r²SCAN predicts that Fe1 La4 O1 S6 in No. 8 has a Bader partial charge averaged over La sites of 1.98 e, a Bader partial charge averaged over Fe sites of 0.85 e, a Bader partial charge averaged over O sites of -1.37 e and a Bader partial charge averaged over S sites of -1.23 e.

r²SCAN gives Co2 Ge2 Pr1 in No. 139 a Bader partial charge averaged over Pr sites of 1.56 e, a Bader partial charge averaged over Co sites of -0.23 e and a Bader partial charge averaged over Ge sites of -0.55 e.

r²SCAN gives Ga1 Ge4 La2 Zn3 in No. 115 a Bader partial charge averaged over La sites of 1.55 e, a Bader partial charge averaged over Zn sites of 0.03 e, a Bader partial charge averaged over Ga sites of -0.08 e and a Bader partial charge averaged over Ge sites of -0.78 e.

r²SCAN+rVV10 gives Ge1 La4 Se2 Si1 in No. 74 a Bader partial charge averaged over La sites of 1.60 e, a Bader partial charge averaged over Ge sites of -1.81 e, a Bader partial charge averaged over Si sites of -1.83 e and a Bader partial charge averaged over Se sites of -1.37 e.

r²SCAN predicts that Co1 Hf1 V1 in No. 38 has a Bader partial charge averaged over Hf sites of 1.21 e, a Bader partial charge averaged over V sites of 0.05 e and a Bader partial charge averaged over Co sites of -1.26 e.

r²SCAN predicts that Cr8 Cu3 Se16 Zn1 in No. 160 has a Bader partial charge averaged over Cu sites of 0.50 e, a Bader partial charge averaged over Zn sites of 0.83 e, a Bader partial charge averaged over Cr sites of 1.25 e and a Bader partial charge averaged over Se sites of -0.77 e.

r²SCAN gives In1 Ni2 Sc1 in No. 225 a Bader partial charge averaged over Sc sites of 1.53 e, a Bader partial charge averaged over Ni sites of -0.76 e and a Bader partial charge averaged over In sites of -0.01 e.

r²SCAN predicts that K2Zn(SO4)2 in P21/c has a Bader partial charge averaged over K sites of 0.90 e, a Bader partial charge averaged over Zn sites of 1.46 e, a Bader partial charge averaged over S sites of 4.07 e and a Bader partial charge averaged over O sites of -1.43 e.

r²SCAN+rVV10 gives Cs2 Na2 Te4 Ti1 in No. 21 a Bader partial charge averaged over Cs sites of 0.80 e, a Bader partial charge averaged over Na sites of 0.82 e, a Bader partial charge averaged over Ti sites of 1.49 e and a Bader partial charge averaged over Te sites of -1.18 e.

r²SCAN predicts that ordered Mo3Ga0.5Al0.5 in No. 200 has a Bader partial charge averaged over Mo sites of -0.14 e, a Bader partial charge averaged over Ga sites of -0.30 e and a Bader partial charge averaged over Al sites of 1.13 e.

r²SCAN+rVV10 predicts that C3H9AlO9 in No. 148 has a Bader partial charge averaged over Al sites of 2.62 e, a Bader partial charge averaged over H sites of 0.48 e, a Bader partial charge averaged over C sites of 1.70 e and a Bader partial charge averaged over O sites of -1.33 e.

r²SCAN predicts that Co4Al3Ge in Pmmm has a Bader partial charge averaged over Co sites of -1.49 e, a Bader partial charge averaged over Al sites of 2.01 e and a Bader partial charge averaged over Ge sites of -0.09 e.

r²SCAN+rVV10 gives Ba(AsF6)2 (barium hexafluoroarsenate) in No. 2 a Bader partial charge averaged over Ba sites of 1.80 e, a Bader partial charge averaged over As sites of 3.26 e and a Bader partial charge averaged over F sites of -0.69 e.

r²SCAN gives ScAg4In in F-43m a Bader partial charge averaged over Sc sites of 1.57 e, a Bader partial charge averaged over Ag sites of -0.37 e and a Bader partial charge averaged over In sites of -0.09 e.

r²SCAN predicts that H6 Mg1 O6 Sr2 in No. 14 has a Bader partial charge averaged over Sr sites of 1.65 e, a Bader partial charge averaged over Mg sites of 1.76 e, a Bader partial charge averaged over O sites of -1.39 e and a Bader partial charge averaged over H sites of 0.55 e.

r²SCAN gives Ag1 F6 Mg1 in No. 163 a Bader partial charge averaged over Ag sites of 1.84 e, a Bader partial charge averaged over Mg sites of 1.80 e and a Bader partial charge averaged over F sites of -0.61 e.